Calculated properties

Q: What does PBE+D3(BJ) give for the Zn_In defect (site 1 of 2) in indium gallium aluminum arsenide (In₂Ga₂AlAs₅) (No. 8) (1 in every 6 substituted)?
A: The computed gap between filled and empty levels is 0.000 eV.

Task: estimate the DFT (PBEsol) result for the Bi_Pb defect (site 5 of 5) in SnPb₅S₄Se₂ (No. 1) (1 in every 15 substituted).
Answer: lattice constant a 4.194 Å, lattice constant b 8.431 Å, lattice constant c 9.398 Å, mean distance from the doped site to its 6 nearest neighbours 2.885 Å and change in volume per atom -0.150 %

Task: estimate the PBEsol+U result for cubic VO.
Answer: density of states within about 0.4 eV of the Fermi level 1.141 states/eV per atom

Q: What does vdW-DF-C09 give for the (11-20) surface of AuCrO2 (R-3m) (6.1 Å film)?
A: The electron affinity is 4.22 eV.

Task: estimate the PBE+D3(BJ) result for a sheet of CdTeMoO6 (P-421m) (2 layers).
Answer: mean distance to the nearest neighbour 1.867 Å, height between the outermost atoms 16.99 Å and mean spacing of the layers 9.116 Å

Task: estimate the PBE+D3(BJ) result for the CsCl-type CsH(110) surface (No. 221) (10.9 Å thin film).
Answer: computed smallest direct gap 2.689 eV
Experiment gives CsH (Fm-3m) a band gap of 4.4 eV (at zero pressure).

Q: What does WC give for the neutral Au_Sn defect in intermetallic AuSn (No. 63) (32-atom simulation cell, -1.5% equibiaxial strain parallel to (112̄0))?
A: The density of states within about 0.4 eV of the Fermi level is 0.354 states/eV per atom.

Task: estimate the r2SCAN meta-GGA result for the Ga_Ge defect in GeSi₂C₂Sn (No. 119) (1 in every 5 substituted).
Answer: substitution energy 0.45 eV